formula	space group	case	theory	remark	result
Cd4HgTe5	Cm, No. 8	antimony dopant on a cadmium site (site 4 of 4), site fraction 1/12	PBEsol	doubtful	net spin moment of the cell 0.333 μB; largest spin moment on one atom 0.084 μB
Ta3NbN4O4	Cm	Ti substituting for Ta (site 1 of 3), 1 in 12	r2SCAN	-	net spin moment of the cell 1 μB; largest spin moment on one atom 0.215 μB
Mo4SeTe7	P3m1, No. 156	neutral missing molybdenum atom (site 4 of 4), 36-site supercell	rev-vdW-DF2	doubtful	net spin moment of the cell 0.346 μB; largest spin moment on one atom 0.033 μB
In4Se3S	P3m1	neutral In vacancy (site 2 of 4), 32-atom cell	LDA	doubtful: the moment doesn't fit the electron count, so bands are partly filled on this k-mesh	net spin moment of the cell 0.556 μB; largest spin moment on one atom 0.036 μB
YAl3N4	P3m1, No. 156	carbon dopant on a nitrogen site (site 2 of 4), site fraction 1/16	PBE	-	net spin moment of the cell 1 μB; largest spin moment on one atom 0.279 μB
SnSi5C6	P3m1, No. 156	neutral interstitial carbon, 36-site supercell	PBE	-	net spin moment of the cell 1.995 μB; largest spin moment on one atom 0.370 μB
Ruddlesden-Popper Ba2ZrO4	I4/mmm	Bi substituting for Zr, 1 in 5	vdW-DF-cx	-	net spin moment of the cell 1 μB; largest spin moment on one atom 0.186 μB
cubic barium zirconate	Pm-3m, No. 221	vanadium dopant on a zirconium site, site fraction 1/8	PBEsol	-	net spin moment of the cell 1.002 μB
YAl5N6	P3m1, No. 156	lead dopant on an aluminum site (site 2 of 5), site fraction 1/15	optB88-vdW	-	net spin moment of the cell 1 μB; largest spin moment on one atom 0.213 μB
manganese selenide	C2/m, No. 12	antimony dopant on a selenium site, 1-in-18 doping, with +2% equibiaxial strain parallel to (11-20)	BLYP	doubtful	net spin moment of the cell 0.008 μB; largest spin moment on one atom 4.274 μB
In2SeS	P-6m2	Bi substituting for Se, 1 in 8	LDA	doubtful: the moment doesn't fit the electron count, so bands are partly filled on this k-mesh	net spin moment of the cell 0.556 μB; largest spin moment on one atom 0.257 μB
beta-Sn3N4	P63/m	O substituting for N (site 1 of 2), 1 in 16	PBEsol	doubtful	net spin moment of the cell 0.115 μB; largest spin moment on one atom 0.004 μB
W2S3Se	Pmm2, No. 25	antimony dopant on a tungsten site (site 1 of 4), 12.5% Sb-doped	LDA	doubtful	net spin moment of the cell 0.000 μB; largest spin moment on one atom 0.000 μB
Ba2SrTi3O9	Amm2	N substituting for O (site 3 of 5), 5.56% N	rSCAN	-	net spin moment of the cell 1 μB; largest spin moment on one atom 0.546 μB
Mg3ZnO4	Pm-3m, No. 221	indium dopant on a magnesium site, site fraction 1/12	vdW-DF	doubtful	net spin moment of the cell 0.269 μB; largest spin moment on one atom 0.057 μB
GeSi2N4	Cc, No. 9	neutral missing nitrogen atom (site 3 of 4), 28-site supercell	RPBE	-	net spin moment of the cell 1 μB; largest spin moment on one atom 0.096 μB
yttrium orthoaluminate	R32, No. 155	tin dopant on an aluminum site, site fraction 1/8	r2SCAN	-	net spin moment of the cell 1 μB; largest spin moment on one atom 0.150 μB
beta-Ge3N4	P63/m	S substituting for N (site 1 of 2), 1 in 16	LAK	doubtful	net spin moment of the cell 0.259 μB; largest spin moment on one atom 0.019 μB
2H-tungsten diselenide	-	chlorine dopant on a selenium site, 1-in-16 doping, with -0.5% equibiaxial strain parallel to (0001)	PBE+D3(BJ)	doubtful	net spin moment of the cell 0.224 μB; largest spin moment on one atom 0.037 μB
lithium hexafluoroaurate	R-3, No. 148	cadmium dopant on a gold site, site fraction 1/4	PBEsol+U	-	net spin moment of the cell 3 μB; largest spin moment on one atom 0.345 μB
HgCd2S2Se	P3m1, No. 156	indium dopant on a cadmium site (next to 3 S and 1 Se), 25% In-doped	PBEsol+D3(BJ)	doubtful	net spin moment of the cell 0.000 μB; largest spin moment on one atom 0.000 μB
GeSi5N8	Pm, No. 6	gallium dopant on a silicon site (site 4 of 5), 10% Ga-doped	r2SCAN	doubtful: the moment doesn't fit the electron count, so bands are partly filled on this k-mesh	net spin moment of the cell 0.732 μB; largest spin moment on one atom 0.191 μB
WMoSe4	P-6m2, No. 187	arsenic dopant on a selenium site (next to 3 Mo), site fraction 1/16	optB86b-vdW	doubtful	net spin moment of the cell 0.145 μB; largest spin moment on one atom 0.021 μB
sodium lanthanum oxide	R-3m, No. 166	zinc dopant on a sodium site, site fraction 1/7	PBEsol	doubtful	net spin moment of the cell 0.999 μB
lanthanum yttrium oxide	R32, No. 155	strontium dopant on an yttrium site, site fraction 1/6	r2SCAN	-	net spin moment of the cell 0.999 μB; largest spin moment on one atom 0.139 μB
cubic lithium bismuthide	Fm-3m, No. 225	indium dopant on a lithium site (next to 4 Bi and 4 Li), 2.08% In-doped	PBEsol	doubtful: the moment doesn't fit the electron count, so bands are partly filled on this k-mesh	net spin moment of the cell 0.747 μB; largest spin moment on one atom 0.068 μB
alpha-cristobalite silica	P41212, No. 92	antimony dopant on a silicon site, 25% Sb-doped	PBE+D3	-	net spin moment of the cell 1 μB; largest spin moment on one atom 0.179 μB
Ta3NbO10	Pmm2	W substituting for Ta (7-fold site), 1 in 6	PBE	doubtful	net spin moment of the cell 0.332 μB; largest spin moment on one atom 0.115 μB
HfTi3O8	Immm	V substituting for Ti (site 1 of 2), 1 in 9	r²SCAN+D3(BJ)-ATM	-	net spin moment of the cell 1 μB; largest spin moment on one atom 0.789 μB
Zn2SSe	R3m, No. 160	gallium dopant on a zinc site (next to 3 S and 1 Se), site fraction 1/14	LDA	doubtful: the moment doesn't fit the electron count, so bands are partly filled on this k-mesh	net spin moment of the cell 0.778 μB; largest spin moment on one atom 0.212 μB
WMo3Se3Te5	P3m1, No. 156	neutral molybdenum antisite on the selenium site (site 2 of 3), 36-site supercell	rev-vdW-DF2	doubtful: the moment doesn't fit the electron count, so bands are partly filled on this k-mesh	net spin moment of the cell 1.375 μB; largest spin moment on one atom 0.870 μB
K2Pb2PSb	P3m1, No. 156	silicon dopant on a phosphorus site, site fraction 1/4	PBE	doubtful	net spin moment of the cell 0.321 μB; largest spin moment on one atom 0.052 μB